Simulation summary

| Compound | Space group | System | Theory | Remark | Result |
|---|---|---|---|---|---|
| PdAuAg4 | C2/m | neutral Ag vacancy (next to 7 Ag, 2 Au and 3 Pd), 36-atom cell | r²SCAN | - | average outward relaxation of the first-neighbor shell around the defect -0.038 Å; displacement d_max of the most displaced host atom 0.118 Å |
| MgZn2Se2Te | P21 | neutral Te vacancy, 24-atom cell | r²SCAN | - | average outward relaxation of the first-neighbor shell around the defect -0.086 Å; displacement d_max of the most displaced host atom 1.175 Å |
| MgZn7S4Se4 | P1 | neutral Se vacancy (site 2 of 4), 32-atom cell | r²SCAN | - | average outward relaxation of the first-neighbor shell around the defect -0.268 Å; displacement d_max of the most displaced host atom 0.806 Å |
| Mg2Au3Ag4 intermetallic | C2/m | neutral Ag monovacancy (next to 4 Ag, 4 Au and 4 Mg), 36-atom supercell | r²SCAN | - | average outward relaxation of the first-neighbor shell around the defect -0.044 Å; displacement d_max of the most displaced host atom 0.090 Å |
| TaMoS3Se | P-3m1 | neutral S monovacancy (site 1 of 3), 36-atom supercell | r2SCAN+rVV10 | - | average outward relaxation of the first-neighbor shell around the defect 0.034 Å; displacement d_max of the most displaced host atom 0.139 Å |
| TaRuB (tantalum ruthenium boride) | Pmma | neutral Ta monovacancy (11-fold site), 36-atom supercell | r²SCAN | - | average outward relaxation of the first-neighbor shell around the defect -0.007 Å; displacement d_max of the most displaced host atom 0.054 Å |
| Ba2CaIn2Sb4 (barium calcium indium antimonide) | C2/m | neutral Ba monovacancy, 36-atom supercell | r²SCAN | doubtful: a label or description may not fit the structure that was computed | average outward relaxation of the first-neighbor shell around the defect -0.036 Å |
| GeSi2 | Fmmm | neutral Ge vacancy (next to 2 Ge and 2 Si), 60-atom cell | GGA-PBEsol | - | average outward relaxation of the first-neighbor shell around the defect -0.334 Å; displacement d_max of the most displaced host atom 0.541 Å |
| ordered HgS0.5Se0.5 | I-42d | neutral Hg monovacancy, 32-atom supercell | r²SCAN | - | average outward relaxation of the first-neighbor shell around the defect -0.215 Å; displacement d_max of the most displaced host atom 0.292 Å |
| TiRu2Al intermetallic | P4/mmm | neutral Ru monovacancy, 32-atom supercell | r²SCAN | - | average outward relaxation of the first-neighbor shell around the defect -0.008 Å; displacement d_max of the most displaced host atom 0.051 Å |
| Po2Bi2Se | R-3m | neutral Bi monovacancy, 35-atom supercell | r2SCAN+D3(BJ) | - | average outward relaxation of the first-neighbor shell around the defect -0.044 Å; displacement d_max of the most displaced host atom 0.203 Å |
| Ni2Si (nickel silicide) | Pmmn | neutral Ni monovacancy (12-fold site), 36-atom supercell | r²SCAN | - | average outward relaxation of the first-neighbor shell around the defect -0.042 Å; displacement d_max of the most displaced host atom 0.103 Å |
| WRuCu2Al6 | Amm2 | neutral Ru-on-Al antisite (site 1 of 6), 30-atom cell | r²SCAN | - | average outward relaxation of the first-neighbor shell around the defect 0.010 Å; displacement d_max of the most displaced host atom 0.246 Å |
| ordered Sn0.25Si0.25Ge0.5 | Pm | neutral Ge antisite on the Sn site (next to 3 Ge and 1 Sn), 32-atom supercell | r²SCAN | - | average outward relaxation of the first-neighbor shell around the defect -0.131 Å; displacement d_max of the most displaced host atom 0.133 Å |
| CdSn2Te3 (cadmium tin telluride) | I4/mmm | neutral Te antisite on the Sn site, 30-atom supercell | r²SCAN | - | average outward relaxation of the first-neighbor shell around the defect 0.079 Å; displacement d_max of the most displaced host atom 0.434 Å |
| FePt3Ni12 intermetallic | I4/mmm | neutral Ni antisite on the Pt site (site 1 of 2), 32-atom supercell | r²SCAN | - | average outward relaxation of the first-neighbor shell around the defect -0.046 Å; displacement d_max of the most displaced host atom 0.051 Å |